First-principles data

r2SCAN meta-GGA gives FeLuO3 orthoferrite a formation energy of -2.77 eV/atom.
r2SCAN meta-GGA predicts that Be9C3N2 in Immm, orthorhombic has a formation energy of -0.56 eV/atom.
r2SCAN meta-GGA gives nickel zinc tin germanide (Ni12Zn9Sn2Ge) in Pmmm, orthorhombic a net magnetic moment μ of 0.00 μB/atom.
r2SCAN meta-GGA gives intermetallic LaIr in I41md, tetragonal a mass density of 10.86 g/cc, a formation energy ΔE_cp relative to the most competing phases of 357 meV atom⁻¹, a cohesive energy of 5.97 eV/atom and a density of states at the Fermi energy of 0.06 per eV per atom.